DFT results

PBEsol predicts that the (10-10) Al3Ga2RuSc3 surface (#189) (film thickness 22.9 Å) has an average DOS within approximately ±0.2 eV of the Fermi level of 0.644 states/eV per atom.
r2SCAN predicts that the (100) surface of Au2GeSb (Pmmn) (12.5 Å film) has an average DOS within approximately ±0.2 eV of the Fermi level of 0.411 states/eV per atom.
PBEsol gives the (11-20) surface of HfNb2WN4 (P-6m2) (5.9 Å film) an average DOS within approximately ±0.2 eV of the Fermi level of 0.570 states/eV per atom.
vdW-DF-cx predicts that the (10-10) CuGaMn surface (#189) (film thickness 8.1 Å) has an average DOS within approximately ±0.2 eV of the Fermi level of 0.694 states/eV per atom, a spin polarization near EF of -48.26 % and a maximum local spin moment of 3.810 μ_B.